## Te₂SeO₉ (P3̄m1)
PBE results
ρ: 4.857 g cm⁻³
shortest center-to-vertex distance in the Se coordination polyhedron: 1.833 Å
distance from selenium to the furthest atom in its first coordination sphere: 1.833 Å

## ordered Ta₁.₅Nb₁.₅In (Pmm2)
MACE-MPA-0 (machine-learned potential) results
lowest q = 0 optical phonon frequency ν_opt (minus sign if imaginary): 32.20 cm^-1

## La₂CdSn (Amm2)
r2SCAN results
remark: doubtful: it includes the strain energy of another functional's geometry
enthalpy of formation: -0.65 eV/atom

## HfZrO4 (Pc), -2% biaxial strain in the (100) plane
HSE06@PBE results
calculated bandgap energy: 5.90 eV